Calculated properties

formula  symmetry  system  theory  result  experiment
wurtzite AlN  -  neutral native nitrogen interstitial (N_i), 36 atoms per supercell  HSE06@PBE  theoretical widest DOS gap near the Fermi level E_F 1.876 eV; theoretical E_gap (HOMO-LUMO) 1.734 eV; total spin moment per cell 1 μB; highest spin moment of any atom 0.211 μB  undoped AlN (wurtzite, P63mc): band gap 6.2 eV (298 K)
Al4GeO8  C2/m  neutral O vacancy (next to 2 Al and 1 Ge), 26-atom cell  HSE06@PBE  theoretical widest DOS gap near the Fermi level E_F 3.613 eV; theoretical E_gap (HOMO-LUMO) 3.613 eV  -
SSe7W4  P3m1, No. 156  -  optB88-vdW  theoretical widest DOS gap near the Fermi level E_F 0.826 eV; theoretical E_gap (HOMO-LUMO) 0.826 eV  -
AsK3Li3P  R3m, No. 160  arsenic-site tin (SnAs), 1 in every 4 substituted  PBEsol  theoretical widest DOS gap near the Fermi level E_F 0.440 eV; theoretical E_gap (HOMO-LUMO) 0.000 eV  -